{"formula": "α-quartz SiO₂(0001) with a geminal silanol density of 9.7 nm⁻²", "case": "surface O atom (bonded to H and Si, and to Al of the adsorbate; donating an H bond to O; 0.1 Å above the adsorbate-free surface's top heavy atom) beside intact adsorbed AlCl3, coverage 0.70 per nm²", "xc": "r2SCAN on r2SCAN+rVV10 geometries", "O Bader charge (ground state) [e]": -1.57, "Q_Bader of O (final state, incl. core-hole charge) [e]": -0.94}